Formula; Symmetry; Case; Theory; Remark; Bulk elastic modulus [GPa]
tetragonal CuSrS2; P4/mmm; -; SevenNet-0 (machine-learned potential); -; 57
monoclinic Tl2ScLuSe4; P2/m; -; PET-OMat-S (machine-learned potential); -; 42
cubic Sn3U; Pm-3m; -; hybrid DFT (HSE06); "not the ground state; doubtful"; 61
tetragonal CuUAs2; P4/nmm; -; SevenNet-0 (machine-learned potential); -; 107
cubic AlIrVLi; F-43m; -; optB86b-vdW; -; 171
tetragonal Ag4Au; I4/mmm; -; EAM (force field); -; 110
rhombohedral Ag3RhSr4; R-3m; -; hybrid DFT (HSE06); -; 31
orthorhombic NiCoTi2Ge2; Pmc21; cell parameters taken from Ti2CoIrGe2; DFT-PBEsol; -; 137